Computed values

Compound  Symmetry  Method  Result
Hf1 N4 Nb3  P-6m2, #187  PBEsol  density 10.02 g/cm³; mean distance to the nearest neighbour 2.195 Å; lattice constant a 2.988 Å; lattice constant c 11.00 Å; mean distance from the Nb site to its 6 nearest neighbours 2.197 Å
Co2 Ge3 Ni2 Si1  Pm, #6  MACE-MPA-0 (machine-learned potential)  volume 13.1 Å³/atom